Rh [No. 225], randomly distributed substitutional Br on Rh sites, c = 5.8/100 per lattice site
functional: LDA on PBEsol geometries
density of states at the Fermi level: 1.3 states/(eV atom)

Ir(111) (clean), band of the C-C stretch of CH bonded to two C and Pt (mixed with the bend of CH bonded to two C and Pt; the 3rd highest in wavenumber of 3 such; one mode per cell) at the reacting site after the step Pt(MeCp)Me3 → C9H15Pt* + H* (Pt(MeCp)Me3 dissociates at a C-H bond of the ring's methyl), slab model with a cell area of 1.0 nm²
functional: rev-vdW-DF2
remark: the product may have lower forms
average interatomic distance in the bonds that stretch: 1.469 Å